At the PBEsol ΔSCF on r²SCAN+rVV10 geometries level, a C atom (in C5H13O2Si; bonded to 2 H and 2 C) of the adsorbed product of the step O-H* + Si(nPr)(OMe)3 → O-Si(nPr)(OMe)2* + MeOH on (101) surface of α-cristobalite SiO$_{2}$ with a single-silanol density of 4.9 nm⁻² (coverage 0.61 per nm²) (remark: not checked against measurements; the product may have lower forms) shows a core-level C 1s binding-energy shift (relative to C bonded to 2 H and 2 C in gaseous Si(nPr)(OMe)3) of -0.07 eV.